## c-BN, C-on-N substitution neighboring a C-on-N substitution, charge +1, spin 1/2, about C2v symmetry
PBEsol on HSE06 geometries results
total spin population on the B atoms: 0.14 electrons
total spin population on the C atoms: 0.20 electrons
total spin population on the N atoms: 0.66 electrons

## Ru(0001), with a quarter layer of O in hcp hollows (2×2), band of the in-plane vibration of H bonded to three Ru (the higher in wavenumber of 2 such; 2 modes per cell) at the reacting site after the step H2 → H* + H* (H2 dissociates at a bond to H), 1.0 nm² cell
r²SCAN+rVV10 results
remark: such values missed their lab check in r2SCAN+rVV10; the product may have lower forms
ω_harm (lowest mode of the band): 802 cm-1
max. harmonic freq. in the band: 829 cm-1